Within DFT (PBEsol), Tl2ThLa5 (space group #123) is found to have a formation energy of -0.24 eV/atom.
Li2VO2 (space group P-3m1) was studied in DFT (r2SCAN), where its net magnetic moment equals 0.00 μB/atom.
Within DFT (r2SCAN), Ti2Nd2O7 (space group #2) is found to have a formation energy of -3.58 eV/atom.
Within DFT (PBEsol), YZrAs2 (space group R-3m) is found to have a logarithmic mean energy of the phonons that couple of 16.8 meV, a London penetration depth without defects of 50 nm, a coherence length without defects of 1535 nm and a product of λ and the phonons' mean square energy of 153 meV².
Within DFT (PBEsol), SnCuNd3S7 (space group #173) is found to have a least principal strain coefficient in a field along the polar axis of -14.3 pC/N, a largest coupling of a shear thickness vibration of 13.8 %, a largest transverse coefficient e31,f of a clamped film of 1.30 C/m² and a largest harvesting figure e31,f²/ε of 8.5 GPa.
KF3 (space group #140) was studied in r2SCAN+rVV10, where its formation energy equals -1.59 eV/atom.
Within DFT (r2SCAN), ordered LiCd0.5Zn0.5P (space group #115) is found to have a formation energy of -0.60 eV/atom.
Within DFT (r2SCAN), CsCl·3H2O (space group #174) is found to have a formation energy of -1.19 eV/atom.
FeTc2Ge (space group #225) was studied in DFT (r2SCAN), where its calculated band gap equals 0.00 eV.
Within DFT (r2SCAN), SnZr7 (space group #187) is found to have a net magnetic moment of 0.00 μB/atom.
Na2PdSe2 (space group Cmc21) was studied in DFT (r2SCAN), where its static dielectric constant equals 12.5.
Within r2SCAN+rVV10, stannite-type CdCu2SiTe4 is found to have a net magnetic moment of 0.00 μB/atom.